First-principles data

RPBE predicts that one Mo adatom on Mo(110) with substitutional Mn at x = 0.25 in the first atomic layer (remark: the same calculation in r2SCAN+rVV10 missed its lab check on metal adatoms; the added element's arrangement is assumed) has an adsorption energy from the free atom (negative if bound) of -4.644 eV.

r2SCAN+rVV10 predicts that the Ru adatom on pseudomorphic 2 ML Mo/W(110) (remark: this method missed its lab check on metal adatoms; the added element's arrangement is assumed) has an adsorption energy from the free atom (negative if bound) of -6.152 eV.

RPBE predicts that a single Mo adatom on Ru(0001) with Sb in a quarter of its top layer (remark: the same calculation in r2SCAN+rVV10 missed its lab check on metal adatoms; the added element's arrangement is assumed) has an adsorption energy from the free atom (negative if bound) of -4.021 eV.

r2SCAN+rVV10 predicts that a single Cu adatom on two layers of pseudomorphic Co on Cu(111) (remark: this method missed its lab check on metal adatoms; the added element's arrangement is assumed) has an adsorption energy from the free atom (negative if bound) of -3.364 eV.

r2SCAN+rVV10 gives a single Cu adatom on Co(0001) with Sb in a quarter of its top layer (remark: this method missed its lab check on metal adatoms; the added element's arrangement is assumed) an adsorption energy from the free atom (negative if bound) of -2.991 eV.